[rev-vdW-DF2] Mo(CH2CHCH2)4 adsorbed on Mo(110) precovered with 9.1 CO per nm², 1.75 nm² cell (remark: includes a transfer of charge that depends on the cell, and is probably overstated): largest Mo-C bond length inside the adsorbate = 2.40 Å, r_max(C–C), adsorbate-internal bonds = 1.41 Å